Compound	Space group	System	expt.	Functional	Remark	Formation energy [eV atom⁻¹]
CdSiSbAs	I212121, orthorhombic	-	-	BEEF-vdW	-	0.01
MgCd5S3Te3	P3m1, trigonal	-	-	r2SCAN	-	-0.73
Ba2CoPO6	Fm-3m, cubic	spin-polarized, FM	-	r2SCAN	doubtful: the run may have ended in a false, metastable or unconverged electronic or spin state	-2.21
ZrScC4	P6/mmm, hexagonal	-	-	BEEF-vdW	-	0.59
Ga7PAs6	R3m, rhombohedral	-	-	r2SCAN+rVV10	doubtful: it includes the strain energy of another functional's geometry	-0.44
CrRh4RuAl2	P4/mmm, tetragonal	-	-	r2SCAN	-	-0.50
Ti4Mn3Fe	I4/mmm, tetragonal	I4/mmm-ordered, unlike-pair fraction 42%	-	SCAN	doubtful: it includes the strain energy of another functional's geometry	-0.20
Na6SnS4	P63mc, hexagonal	-	-	PET-OMat-S (machine-learned potential)	-	-0.88
Ti2GeN	R-3m, rhombohedral	-	-	LDA	doubtful: it includes the strain energy of another functional's geometry	-1.41
C7H6BrN3O4S2	P1, triclinic	-	-	r2SCAN+D3(BJ)	-	-0.35
FeGe2	P4/mmm	spins ferromagnetic	-	AM05	doubtful: it includes the strain energy of another functional's geometry	-0.15
VAl2Fe	Cmme, orthorhombic	-	-	r2SCAN	doubtful: it includes the strain energy of another functional's geometry	-0.05
Zr3SSe2Te3	P3m1, trigonal	-	-	r2SCAN+rVV10	-	-1.35
SbS2	C2/m	-	-	LAK	doubtful: it includes the strain energy of another functional's geometry	-0.26
HfSiCSn	Pmm2, orthorhombic	-	-	PBEsol	-	0.56
SnCl2	Fm-3m, cubic	-	SnCl2 (Pnma): formation enthalpy = -325.1 kJ/mol (298 K)	vdW-DF-cx	-	-1.38
MnFeCoNi9	P4mm	-	-	WC	doubtful: it includes the strain energy of another functional's geometry	-0.06
RhAgF6	R-3, rhombohedral	-	-	r2SCAN	-	-1.59
Au5Al	P4/mmm, tetragonal	-	-	HSE06	doubtful: it includes the strain energy of another functional's geometry	-0.14
ordered Hg0.5Zn0.5S0.5Se0.5	R3m, rhombohedral	-	-	LDA	doubtful: it includes the strain energy of another functional's geometry	-0.46
PdSnSe3	C2/m, monoclinic	-	-	LDA	doubtful: it includes the strain energy of another functional's geometry	-0.26
In2Al2NAs3	P3m1	-	-	r2SCAN	-	-0.23
Li7Ag2	P-31m	-	-	r2SCAN	-	-0.07
LaCoSi2	Cmcm, orthorhombic	-	-	r2SCAN	-	-0.70